- Cs4Hg3ZnIn2Al2Te12 in C2, (100) surface: r2SCAN surface energy 0.32 J/m²
- CuBe$_{2}$BS$_{4}$ in Pmn2$_{1}$: HSE06 calculated least direct gap 3.86 eV
- CdSnP$_{8}$ in P$\bar{1}$, (1 $\bar{1}$ 1) slab: r2SCAN work function 5.11 eV
- Bi$_{2}$GeO$_{5}$ in Cmc2$_{1}$: HSE06 with spin-orbit coupling excess of the least direct gap over the band gap with spin-orbit coupling in HSE06 0.06 eV
- Mg$_{2}$TiWN$_{4}$ in I$\bar{4}$m2: r2SCAN volume 9.6 Å³ per atom
- AgTaO$_{3}$ in R$\bar{3}$c, (01$\bar{1}$5) slab: r2SCAN ionization energy 6.10 eV
- Ag$_{2}$RhIrS$_{4}$ in P$\bar{3}$m1, (01$\bar{1}$2) slab: r2SCAN surface energy 0.86 J/m²
- Cu2TaNbO6 in C2/m: r²SCAN+U magnetic moment 0.00 μB per atom